First-principles data

Within DFT (r2SCAN), bismuth indium aluminum sulfide (BiInAl2S6) (C2/c) is found to have a mean Bader effective charge QB of Bi of 1.43 e, a mean Bader effective charge QB of In of 1.49 e, a mean Bader effective charge QB of Al of 2.35 e and a mean Bader effective charge QB of S of -1.27 e.
bismuth chromium selenide (Bi3CrSe6) (P2_1/m) was studied in r2SCAN+rVV10, where its stiffness coefficient c44 equals 17.1 GPa, its stiffness coefficient c55 equals 5.1 GPa, its stiffness coefficient c66 equals 20.4 GPa, its stiffness coefficient c15 equals 1.5 GPa, its stiffness coefficient c25 equals 0.1 GPa and its stiffness coefficient c35 equals 1.8 GPa.
Within DFT (r2SCAN), Cs2Mg(H2P2O7)2·2H2O (P-1) is found to have an electron occupation of the 5p subshell per cesium atom of 6.0, an occupied Cs 5p band centre relative to the VBM of -5.39 eV, an electron occupation of the 1s subshell per hydrogen atom of 0.4, an occupied H 1s band centre relative to the VBM of -6.88 eV, an electron occupation of the 3p subshell per phosphorus atom of 1.1 and an occupied P 3p band centre relative to the VBM of -5.10 eV.
gold chromium telluride (AuCrTe2) (R-3m) was studied in r2SCAN+rVV10, where its electron occupation of the 5p subshell per tellurium atom equals 4.5 and its occupied Te 5p band centre relative to the VBM equals -3.53 eV.